DFT results

* V_As near the HfO2/GaAs(001) interface (Ga-terminated GaAs), 4.7 Å into the GaAs from interface 1, the upper cation-terminated (001) face of GaAs against HfO2, at a site bonded to 4 Ga: HISS (remark: one site in one model; not converged with the cell's size; the same calculation in HSE06 missed its lab check) transition level above valence band of GaAs (+1/-1) 0.95 eV